Calculated properties

[DFT (PBEsol)] tetragonal zirconium titanium gold nitride (Zr2TiAuN) (P4/mmm): lowest zone-center optical phonon frequency (negative if imaginary) = 97.17 cm^-1
[HSE06 hybrid DFT] orthorhombic gallium aluminum antimonide (Ga3AlSb4) (Amm2), +2.4% uniaxial strain along [001]: lowest zone-center optical phonon frequency (negative if imaginary) = 46.23 cm^-1
[PET-OMat-S (machine-learned potential)] cubic intermetallic TiRuAl2 (F-43m), at 8 GPa: lowest zone-center optical phonon frequency (negative if imaginary) = 201.0 cm^-1, mean phonon thermal conductivity κ_ph at a temperature of 300 K = 14.90 W/(m·K), orientation-averaged phonon thermal conductivity at room temperature for isotopically pure material = 15.37 W/(m·K)
[DFT (PBEsol)] tetragonal AgInSe2, +1.5% biaxial strain in the (110) plane, other dimensions held: lowest zone-center optical phonon frequency (negative if imaginary) = 31.54 cm^-1
[DFT (PBEsol)] Tl2ZrF6 (P-3m1), at 7.5 GPa: lowest zone-center optical phonon frequency (negative if imaginary) = 58.52 cm^-1, direction-averaged optical dielectric constant = 3.459, static refractive index n(0) averaged over directions = 1.860, extraordinary minus ordinary refractive index = -0.052
[r2SCAN meta-GGA] rhombohedral lead tin sulfide (Pb3SnS4) (R-3m), at 8 GPa: lowest zone-center optical phonon frequency (negative if imaginary) = 49.11 cm^-1
[HSE03] L12 Fe3Ga (Pm-3m), +1% biaxial strain in the (001) plane: lowest zone-center optical phonon frequency (negative if imaginary) = 191.5 cm^-1
[PET-OMat-S (machine-learned potential)] LaIr2GeSi (I4mm): lowest zone-center optical phonon frequency (negative if imaginary) = 106.5 cm^-1
[MACE-MPA-0 (machine-learned potential)] rhombohedral zirconium indium nitride (Zr2InN) (R-3m): lowest zone-center optical phonon frequency (negative if imaginary) = 86.58 cm^-1
[HSE06 hybrid DFT] PdNi2Ga (P4/mmm), on the lattice of PdNi2Al: lowest zone-center optical phonon frequency (negative if imaginary) = 115.0 cm^-1
[DFT (PBEsol)] In3GaP3As (Pm), at 6 GPa: lowest zone-center optical phonon frequency (negative if imaginary) = 42.64 cm^-1
[HSE03] cubic intermetallic HfPdCuIn (F-43m), +4.5% biaxial strain in the (110) plane, other dimensions held: lowest zone-center optical phonon frequency (negative if imaginary) = 70.63 cm^-1